La$_4$SbSe$_3$ in #139
functional: GGA-PBEsol
density of states within about 0.4 eV of the Fermi level: 0.563 states/eV per atom

MgTi2O4 in I41/amd, Mn substituting for Ti, 1 in 8
functional: HSE
remark: doubtful: the cell isn't fully relaxed
density of states within about 0.4 eV of the Fermi level: 0.075 states/eV per atom
spin polarisation near the Fermi level: 99.88 %
net spin moment of the cell: 11 μB
largest spin moment on one atom: 4.393 μB

Mg2Cd4S4TeSe in Cm
functional: r2SCAN-L
mean electron effective mass: 0.18 electron masses

SnAlO$_3$ in #162, (10-10) face, 8.6 Å film
functional: HSE
electron affinity: 4.39 eV

FeCsF$_4$ in #129, neutral Vac$_{Fe}$, 24-atom cell
functional: r²SCAN
remark: not the ground state
net spin moment of the cell: 14 μB
largest spin moment on one atom: 4.284 μB

stannite-type HgCu$_2$SiTe$_4$, Bi$_{Hg}$, 1 in 5
functional: rev-vdW-DF2
remark: doubtful
net spin moment of the cell: 0.380 μB
largest spin moment on one atom: 0.076 μB

Zn$_5$HgS$_4$Te$_2$ in #146, neutral Vac$_{S}$ (site 2 of 2), 24-atom cell, from the pure elements
functional: GGA-PBEsol
formation energy: 2.69 eV

ordered TlTe$_{0.5}$S$_{1.5}$ in #62, Cd$_{Tl}$, 1 in 8
functional: GGA-PBEsol
lattice constant a: 8.028 Å
lattice constant b: 12.84 Å
lattice constant c: 6.021 Å
mean distance from the doped site to its 6 nearest neighbours: 2.887 Å
change in volume per atom: -0.464 %

MoZr$_2$Ge$_2$ in #127
functional: optPBE-vdW
density of states within about 0.2 eV of the Fermi level: 0.348 states/eV per atom

stannite-type CdCu$_2$GeTe$_4$
functional: N12-SX
remark: doubtful
theoretical widest gap near the Fermi level: 0.635 eV

SrPtGe in P213, (001) surface, 9.9 Å film
functional: GGA-PBEsol
density of states within about 0.2 eV of the Fermi level: 0.537 states/eV per atom

GeSi$_{11}$ in #21, Sn$_{Ge}$, 1 in 4
functional: CAM-B3LYP
theoretical widest gap near the Fermi level: 4.046 eV
theoretical gap between filled and empty levels: 4.046 eV

AgFe$_2$S$_3$ in #64
functional: GGA-PBEsol
density of states within about 0.4 eV of the Fermi level: 0.743 states/eV per atom

Zn$_2$Ge$_3$O$_8$ in #12, (100) face, 14.4 Å film
functional: GGA-PBEsol
surface energy: 0.48 J/m²

Sc$_5$As$_4$Se in #71, (010) face, 8.1 Å film
functional: BEEF-vdW
remark: doubtful: it includes the strain energy of another functional's geometry
surface energy: 0.67 J/m²

MoNbSe$_3$Te in #31, nanosheet, 3 layers
functional: r2SCAN+D3(BJ)
remark: doubtful
work function: 5.62 eV

Pt$_{14}$RhW in #123
functional: HSE
density of states within about 0.4 eV of the Fermi level: 0.869 states/eV per atom

Zn$_6$TaTi$_2$ in #191, neutral Ta$_{Zn}$, 27-atom cell
functional: LDA
density of states within about 0.4 eV of the Fermi level: 0.724 states/eV per atom

BeCdSe2 in I-42d, (110) surface, 8.0 Å film
functional: GGA-PBEsol
ionization potential: 5.93 eV

Pt$_5$Ag$_4$ in #139
functional: mBEEF
density of states within about 0.4 eV of the Fermi level: 0.827 states/eV per atom

HfAg$_2$Fr$_2$Se$_4$ in #5
functional: r²SCAN
lattice constant a: 6.368 Å
lattice constant b: 14.69 Å
lattice constant c: 6.351 Å

AgSnF6 in P-1, neutral Ag vacancy, 32-atom cell, from the pure elements
functional: HSE
remark: doubtful: it includes the strain energy of another functional's geometry
formation energy: 3.70 eV

TiLaO$_3$ in #167
functional: PBEsol+DMFT
largest lasting moment of a d shell in the paramagnet: 0.399 μB
largest instantaneous moment of a d shell: 1.351 μB

CdSn3Te4 in P4/mmm
functional: MACE-MPA-0 (machine-learned potential)
elastic constant C44: 12.81 GPa
Poisson's ratio (Hill average): 0.282
longitudinal speed of sound in a polycrystal: 3.172 km/s
transverse speed of sound in a polycrystal: 1.747 km/s
elastic Debye temperature: 183.0 K

TlY$_3$ in #166, In$_{Tl}$, under +0.75% of biaxial strain in the (111) plane, 1 in 9
functional: LDA
density of states within about 0.4 eV of the Fermi level: 1.215 states/eV per atom

Ag6InAl in R-3, neutral In interstitial, 32-atom cell
functional: r²SCAN
largest shift of a host atom: 1.892 Å

Cs$_2$Se, (010) surface slab, about 10 Å thick, with Tl for the outermost Cs
functional: HSEsol
theoretical smallest direct gap: 2.699 eV

Pt2SeS in P4/mmm
functional: SevenNet-l3i5 (machine-learned potential)
shear modulus (Hill average): 30.59 GPa
Young's modulus (Hill average): 85.42 GPa
energy of mixing from PtS and PtSe in the Fm-3m structure: 12.49 meV/atom
Poisson's ratio (Hill average): 0.397
longitudinal speed of sound in a polycrystal: 3.885 km/s
transverse speed of sound in a polycrystal: 1.609 km/s

4H-Ag in P63/mmc, (10-11) surface, 9.0 Å film
functional: r²SCAN
surface energy: 1.00 J/m²
lab value: Ag (Fm-3m): mean surface energy = 1.14 J/m²

Sb$_4$In$_2$Se$_7$SCl$_2$ in #1
functional: PET-OMAD-S (machine-learned potential)
transverse speed of sound in a polycrystal: 1.944 km/s
elastic Debye temperature: 222.7 K

PuI$_3$ in #63
functional: HISS
largest spin moment on one atom: 4.912 μB

Mg$_2$SiO$_4$ in #164, Pd$_{Mg}$ (site 1 of 2), 1 in 8
functional: r²SCAN
substitution energy: 5.99 eV